First-principles data

We ran PBE0-D4//rev-vdW-DF2 on the sublimation 1/2 Ga2(C4H7O3)2(Me)4(s) → GaC6H13O3(g) (C4H7O3 has SMILES COC(=O)C(C)[O-]) (molecular crystal, space group P21, 2 formula units per primitive cell) (remark: the same calculation in rev-vdW-DF2 missed its lab check on differences between like compounds) and found that its electronic sublimation energy (no vibrational corrections) is 114.7 kJ mol⁻¹ and its Δ_subH at 298 K is 108.6 kJ mol⁻¹.
We ran r2SCAN+rVV10//rev-vdW-DF2 on solid Os(C9H5F3N3)2(CO)2 (C9H5F3N3 has SMILES FC(F)(F)c1cc(-c2ccccn2)[n-]n1) (molecular crystal, space group P2/c, 4 formula units per primitive cell, an ordered model of a disordered crystal) (remark: the same calculation in rev-vdW-DF2 missed its lab check on differences between like compounds) and found that its electronic sublimation energy (no vibrational corrections) is 173.2 kJ mol⁻¹ and its Δ_subH at 298 K is 168.4 kJ mol⁻¹.
We ran PBE0-D4//rev-vdW-DF2 on solid C3H9BF3P (SMILES C[P+](C)(C)[B-](F)(F)F) (molecular crystal, space group P21/m, 2 formula units per primitive cell) (remark: the same calculation in rev-vdW-DF2 missed its lab check on differences between like compounds) and found that its electronic sublimation energy (no vibrational corrections) is 93.7 kJ mol⁻¹, its Δ_subH at 298 K is 87.0 kJ mol⁻¹ and its D4 dispersion correction to the static sublimation energy is 56.3 kJ mol⁻¹.
When solid Co(C9H21Si2)2 (C9H21Si2 has SMILES C[Si](C)(C)C=C[CH-][Si](C)(C)C) (molecular crystal, space group P21/c, 4 formula units per primitive cell) is calculated with r2SCAN+rVV10//rev-vdW-DF2 (remark: the same calculation in rev-vdW-DF2 missed its lab check on differences between like compounds), the electronic sublimation energy (no vibrational corrections) is 125.1 kJ mol⁻¹ and the approximate solid-to-gas enthalpy change at 298 K (static energy change − 2RT) is 120.1 kJ mol⁻¹.
We ran rev-vdW-DF2 on solid Cr(C8H13O3)3 (C8H13O3 has SMILES CC([O-])=CC(=O)OC(C)(C)C) (molecular crystal, space group P21/c, 4 formula units per primitive cell, hypothetical packing copied from the Fe analogue) (remark: this method missed its lab check on differences between like compounds; this functional's sublimation energies depend on the pseudopotentials) and found that its electronic sublimation energy (no vibrational corrections) is 161.9 kJ mol⁻¹, its approximate solid-to-gas enthalpy change at 298 K (static energy change − 2RT) is 156.9 kJ mol⁻¹, its ΔE (crystal → unrelaxed gas-phase molecules) is 174.2 kJ mol⁻¹ and its molecular relaxation energy (gas-phase minimum minus isolated molecule at its crystal geometry) is -12.3 kJ mol⁻¹.
When solid Fe(C7H5Cl2)(C5H5) (C7H5Cl2 has SMILES ClC(Cl)=C[c-]1cccc1) (molecular crystal, space group P21/c, 4 formula units per primitive cell) is calculated with PBE0-D4//rev-vdW-DF2 (remark: the same calculation in rev-vdW-DF2 missed its lab check on differences between like compounds), the electronic sublimation energy (no vibrational corrections) is 96.7 kJ mol⁻¹, the Δ_subH at 298 K is 91.5 kJ mol⁻¹ and the D4 dispersion correction to the static sublimation energy is 104.0 kJ mol⁻¹.
When solid C12H28GeN2S2Te (SMILES CN(C)CC(C)(C)[S][Ge]1([Te-])[S]C(C)(C)C[N+]1(C)C) (molecular crystal, space group P21/c, 4 formula units per primitive cell) is calculated with PBE0-D4//rev-vdW-DF2 (remark: the same calculation in rev-vdW-DF2 missed its lab check on differences between like compounds), the electronic sublimation energy (no vibrational corrections) is 126.7 kJ mol⁻¹, the approximate solid-to-gas enthalpy change at 298 K (static energy change − 2RT) is 121.8 kJ mol⁻¹ and the D4 dispersion correction to the static sublimation energy is 123.1 kJ mol⁻¹.
When the sublimation 1/2 Mg2(C8H17N2)4(s) → MgC16H34N4(g) (C8H17N2 has SMILES CC[N-]C(C)=NC(C)(C)C) (molecular crystal, space group P21/c, 4 formula units per primitive cell, an ordered model of a disordered crystal) is calculated with r2SCAN+rVV10//rev-vdW-DF2 (remark: the same calculation in rev-vdW-DF2 missed its lab check on differences between like compounds), the electronic sublimation energy (no vibrational corrections) is 151.7 kJ mol⁻¹ and the approximate solid-to-gas enthalpy change at 298 K (static energy change − 2RT) is 146.7 kJ mol⁻¹.
When the sublimation Zr2(C7H17N2O)2(OiPr)6(s) → Zr2(C7H17N2O)2(OiPr)6(g) (C7H17N2O has SMILES CN(C)CC([O-])CN(C)C) (molecular crystal, space group C2/c, 4 formula units per primitive cell, an ordered model of a disordered crystal) is calculated with r2SCAN-D4//rev-vdW-DF2 (remark: the same calculation in rev-vdW-DF2 missed its lab check on differences between like compounds), the electronic sublimation energy (no vibrational corrections) is 163.5 kJ mol⁻¹, the approximate solid-to-gas enthalpy change at 298 K (static energy change − 2RT) is 158.6 kJ mol⁻¹ and the D4 dispersion correction to the static sublimation energy is 117.2 kJ mol⁻¹.
When the sublimation 1/3 Al3(CH2SiMe3)6H3(s) → AlC8H23Si2(g) (CH2SiMe3 has SMILES C[Si](C)(C)[CH2-]) (molecular crystal, space group P21/c, 4 formula units per primitive cell, an ordered model of a disordered crystal) is calculated with rev-vdW-DF2 (remark: this method missed its lab check on differences between like compounds; this functional's sublimation energies depend on the pseudopotentials), the electronic sublimation energy (no vibrational corrections) is 150.9 kJ mol⁻¹ and the approximate solid-to-gas enthalpy change at 298 K (static energy change − 2RT) is 146.0 kJ mol⁻¹.
When the sublimation In2(C4H7O3)2(Me)4(s) → In2(C4H7O3)2(Me)4(g) (C4H7O3 has SMILES COC(=O)C(C)[O-]) (molecular crystal, space group P21) is calculated with r2SCAN-D4//rev-vdW-DF2 (remark: the same calculation in rev-vdW-DF2 missed its lab check on differences between like compounds), the electronic sublimation energy (no vibrational corrections) is 130.1 kJ mol⁻¹, the Δ_subH at 298 K is 123.0 kJ mol⁻¹ and the D4 dispersion correction to the static sublimation energy is 74.6 kJ mol⁻¹.